Calculated properties

Na2MnSnI6 (R3, #146) was studied in r²SCAN, where its volume per atom equals 37.4 Å3/atom.

La2Co5NiCu4 (Cmmm, #65) was studied in r²SCAN, where its volume per atom equals 14.9 Å3/atom.

Hf2ZrPt3Ni3Zn3 (Imm2, #44) was studied in r²SCAN, where its volume per atom equals 15.1 Å3/atom.

Within r²SCAN, CuGe2P3 (Cm, #8) is found to have a volume per atom of 19.1 Å3/atom.

NiAs-type BaO (P63/mmc) (-3% biaxial strain in the (11-20) plane) was studied in HSE06, where its volume per atom equals 19.8 Å3/atom.

Within PBEsol, Mg2Cu3Ge (R-3m, #166) is found to have a volume per atom of 14.4 Å3/atom.

Within PET-MAD-S 1.6 (machine-learned potential), chalcopyrite CuBSe2 (I-42d, #122) ((001) biaxial strain, ε = +1.5%) is found to have a volume per atom of 17.1 Å3/atom.

Within r2SCAN+rVV10, Mo6AlGe (Pm-3, #200) is found to have a volume per atom of 15.0 Å3/atom.